When a V(Si) center in ordered BeSiAs₁.₅P₀.₅ in C2, No. 5 (growth conditions giving the lowest defect formation energy) is calculated with r2SCAN with HSE06 band edges (remark: further charges may be stable), the formation energy with Fermi level at valence band top (charge +1) is 1.83 eV, the formation energy with Fermi level at valence band top (charge 0) is 2.45 eV, the formation energy with Fermi level at valence band top (charge -1) is 3.93 eV, the formation energy with Fermi level at valence band top (charge -2) is 5.28 eV, the formation energy with Fermi level at valence band top (charge -3) is 6.95 eV and the formation energy with Fermi level at valence band top (charge -4) is 9.10 eV.

We ran r2SCAN+rVV10 with HSE06 band edges on Nd on Pd's site in PdSeO3 in C2/m (in equilibrium with the phases into which the crystal would decompose) (remark: further charges may be stable) and found that its formation energy with Fermi level at valence band top (charge +1) is 1.33 eV.

When the (11-2) surface of KHC2O4 in P21/c (ending in O over K) is calculated with r2SCAN+rVV10, the filled surface states above valence top is 0.35 eV and the tensile surface stress averaged over directions is -0.1 N/m.

We ran r2SCAN+rVV10 with HSE06 band edges on a V(N) center in β-zirconium nitride bromide (growth conditions giving the lowest defect formation energy) (remark: further charges may be stable) and found that its formation energy with Fermi level at valence band top (charge +3) is -2.78 eV, its formation energy with Fermi level at valence band top (charge +2) is -2.44 eV and its formation energy with Fermi level at valence band top (charge +1) is -1.60 eV.